Q: What does r2SCAN molecular dynamics give for the recoil ejection of Cl from the surface of hydrogen-terminated silicon (100)-(2×1) with singly capped dimer atoms and 6.8 × 10¹⁴ cm⁻² of chlorine in place of hydrogen (individual trajectory of chlorine recoiling perpendicularly outward from the very top of the slab, initial kinetic energy 5.111 eV, 1 Cl–Si bond to the surface, 0 K, 1.18 nm² cell)?
A: The peak magnitude of the restoring force acting on the Cl recoil is 2.74 eV/Å, the displacement of Cl along the outward surface normal at the maximum restoring force is 0.60 angstrom, the trajectory angle to the surface normal upon detachment of the chlorine is 21 degrees, the lateral translational energy of Cl upon detachment from the surface is 0.07 eV, the lattice kinetic energy as the departing Cl atom clears the slab is 0.35 eV and the maximum substrate atom displacement at the moment of Cl escape is 0.27 angstrom.